Simulation summary

| crystal | system | method | remark | C 1s core-level binding energy (CLBE, from the surface's pre-adsorption vacuum level, aligned to one measured peak) [eV] |
|---|---|---|---|---|
| (101)-oriented α-cristobalite SiO2 with a single-silanol surface concentration of 4.9 × 10¹⁴ cm⁻² | C atom (in C12H31MoN4; bonded to N and 3 C; C-N 1.48 Å, C-C 1.52 to 1.53 Å) of the adsorbed product of the step O-H* + Mo(NtBu)2(NMe2)2 → O-Mo(NtBu)(NHtBu)(NMe2)2*, coverage 0.61 × 10¹⁴ cm⁻² | r2SCAN ΔSCF on r2SCAN+rVV10 geometries | its lab check passed, but had no case like this; the product may have lower forms | 291.10 |